Simulation summary

r2SCAN run on monoclinic Cd5In2Sn5O18 in P21/m finished: density = 7.60 g/cm³, energy above competing phases = 28 meV/atom, cohesive energy = 4.24 eV/atom
r2SCAN+rVV10 run on Rh2Sn3S3 in R-3 finished: computed band gap = 0.67 eV